Formula; Space group; Method; Remark; ω_max(Γ) [cm^-1]
HfTiMnPt; P4mm; HSE03; without LO-TO splitting; 330